DFT results

Compound & Symmetry & Method & Tl 6s electron count per atom (filled states) & Occupied Tl 6s band center relative to the valence band maximum [eV] & Tl 6p electron count per atom (filled states) & Ce 5d electron count per atom (filled states) & Ce 4f electron count per atom (filled states) & Occupied Ce 4f band center relative to the valence band maximum [eV] \\
\hline
Sn2CeTlBr8 & P2/m & r2SCAN+U & 2.0 & -3.71 & 0.8 & 1.6 & 1.2 & -0.11 \\